Within r²SCAN, MnCoGa2 [I4/mmm] is found to have a Fermi-level density of states of 0.28 per eV per atom.
Within r²SCAN, Ba3Sr3AgIn2 [No. 189] is found to have a Fermi-level density of states of 0.76 per eV per atom.
Within r²SCAN, Eu3MnAlS7 [P63] is found to have a Fermi-level density of states of 1.00 per eV per atom.
Within r²SCAN, Y8Ag2Ga [C2/m] is found to have a Fermi-level density of states of 0.59 per eV per atom.